First-principles data

When rock-salt AgCl [Fm-3m] is calculated with PBEsol, the Voigt–Reuss–Hill shear modulus is 7.78 GPa, the E_VRH is 22.33 GPa, the elastic stiffness constant C11 is 78.17 GPa, the elastic stiffness constant C12 is 46.75 GPa, the elastic stiffness constant C44 is 4.66 GPa and the ν_H is 0.435. Experimentally, AgCl (Fm-3m) has a shear modulus of 7.1 GPa, a Young's modulus of 20 GPa, a C11 of 60 GPa (NaCl structure), a C12 of 36.2 GPa (single crystal, 293 K, ultrasonic), a C44 of 6.16 GPa (rock-salt, single crystal, 300 K) and a Poisson's ratio of 0.413 (rock salt, 300 K, Hill average of single-crystal constants, ultrasonic pulse).

When KCaBiI6 [#149] is calculated with PBEsol, the elastic stiffness constant C13 is 6.98 GPa, the elastic stiffness constant C33 is 9.99 GPa, the elastic stiffness constant C44 is 3.80 GPa, the ν_H is 0.343, the polycrystalline longitudinal elastic wave velocity v_l is 1.868 km s⁻¹ and the polycrystalline transverse sound velocity is 0.914 km s⁻¹.

When Sr2BaIn [#99] (at the lattice parameters of Sr2BaAl) is calculated with r2SCAN, the lowest zone-center optical phonon frequency (negative if imaginary) is 49.90 cm⁻¹.

When Ta2Mn [#140] is calculated with LDA, the net magnetic moment μ is 0.00 μ_B/atom.

We ran TM on WC-type niobium(III) nitride [#187] (2.5 GPa) and found that its DOS near E_F (about ±0.2 eV) is 0.103 states/eV per atom.

When Ti2NbCo6Ga3 [Immm] is calculated with LDA, the DOS near E_F (about ±0.4 eV) is 0.770 states/eV per atom, the electron spin polarization in an energy window around E_F is 14.84 % and the highest spin magnetic moment among all atomic sites is 0.589 μ_B.

We ran PBEsol on AuCu6Si [P-6m2] and found that its formation energy per atom is -0.06 eV atom⁻¹.

When NbV2 [#141] is calculated with LDA, the DOS near E_F (about ±0.4 eV) is 1.306 states/eV per atom.